DFT results

We ran r2SCAN meta-GGA on FeNbAs2Cl2 in P-6m2 (opposite spins on successive (0001) layers) and found that its magnetization M is 0.0 μ_B/atom.
When Ba2CuSe3 in P-6 is calculated with DFT-LDA, the magnetization M is 0.0 μ_B/atom.
We ran PBEsol+U on VCuBr2F in P2/m (under 2.5 GPa) and found that its magnetization M is 0.6 μ_B/atom.
When TiFe3N in Pm-3m is calculated with DFT-LDA, the magnetization M is 0.0 μ_B/atom.
We ran AM05 on Mg7Ti in P-6m2 (+1.5% biaxial strain in the (0001) plane) and found that its magnetization M is 0.2 μ_B/atom.
We ran r2SCAN meta-GGA on La2MnAlS6 in P4/mmm (remark: doubtful) and found that its magnetization M is 0.4 μ_B/atom.
When CrGeO3 in R-3 is calculated with GGA-PBEsol (remark: doubtful: it relaxed to a cell whose proportions differ from the given one's by over 8%), the magnetization M is 0.0 μ_B/atom.
We ran r2SCAN meta-GGA on H4MnO2Br2 in C2/m (under uniaxial strain of +3% in the [010] direction, other dimensions fixed) (remark: not the ground state) and found that its magnetization M is 0.6 μ_B/atom.